| Compound | System | Method | Remark | Induced polarization along the film normal at E = 1 MV/cm (softer bias polarity) [μC/cm²] | out-of-plane W$_{st}$ at 1 MV/cm (softer field polarity) [J/cm³] |
|---|---|---|---|---|---|
| rutile TiO$_2$ supercell (8 formula units) containing 1 oxygen vacancy and 2 Al substituting for Ti | (101) film commensurately strained to a MoO$_2$ substrate, minimum-energy configuration among those examined, P1, ideal rutile crystal axes, single domain, 0 K, all strains held constant | LDA | the same calculation in r2SCAN+rVV10 missed its lab check; the cell is polar, so this may be a frozen ferroelectric's response; r2SCAN+rVV10 missed a lab check of how strain shifts anatase's soft mode; undoped rutile TiO2 comes out much too soft | 5.73 | 2.82 |